MACE-MPA-0 (machine-learned potential) run on Mo6MnSe8 in R-3 finished: formation energy = -0.5 eV atom⁻¹
SevenNet-l3i5 (machine-learned potential) run on ReTe2 in P6_3/mmc, no. 194 (remark: doubtful: it includes the strain energy of another functional's geometry) finished: formation energy = 0.1 eV atom⁻¹